Simulation summary

Task: estimate the DFT-r2SCAN result for FeCo4Pt (space group P-6).
Answer: rigidity modulus 42 GPa and Young's modulus 117 GPa

Q: What does DFT-r2SCAN give for TcN2 (space group P21/c)?
A: The rigidity modulus is 224 GPa and the Young's modulus is 557 GPa.

Q: What does DFT-r2SCAN give for BaMoAgP3 (space group P2)?
A: The cell volume per atom is 21.3 Å3/atom.

Task: estimate the DFT-HSE06 result for Ru2WO6 (space group P42/mnm).
Answer: formation energy -1.46 eV atom⁻¹

Task: estimate the DFT-r2SCAN result for Sr3ScInSb4 (space group Pnnm).
Answer: calculated density 5.01 g/cm^3, E_compound − E_competing phases 39 meV atom⁻¹ and E_coh 3.49 eV atom⁻¹

Task: estimate the DFT-r2SCAN result for Ti3NbGe2 (space group Pmc21).
Answer: cell volume per atom 16.4 Å3/atom

Q: What does r2SCAN+rVV10 give for Cu3AgPO2 (space group Amm2)?
A: The total magnetic moment per atom is 0.00 μ_B/atom.

Task: estimate the spin-polarised G₀W₀@HSE06 (with r2SCAN+U's spin-orbit coupling added) result for Cu2ZnMnIn2O6 (space group Pm).
Answer: CBM spin splitting (G0W0+SOC, HSE06 starting point) 0.00 eV, G0W0(HSE06) quasiparticle gap including SOC 2.02 eV and offset of the lowest unoccupied d level above the conduction band edge from HSE06-based G₀W₀ including spin-orbit coupling 4.32 eV

Q: What does DFT-r2SCAN give for GaBN2 (space group Pna21)?
A: The formation energy is -0.81 eV atom⁻¹.

Task: estimate the DFT-HSE06 result for Ag2MgGeS4 (space group Pc).
Answer: calculated Eg 2.57 eV

Task: estimate the r2SCAN+U result for CuFeRh4O8 (space group F-43m).
Answer: largest local moment 3.76 μ_B, saturation magnetisation μ_0M_s 0.38 T and energetic preference for ferromagnetism over the lowest-lying alternative ordering 2.8 meV per magnetic atom

Q: What does DFT-r2SCAN give for SrInO2(NO2) (space group P21/c)?
A: The cell volume per atom is 14.5 Å3/atom.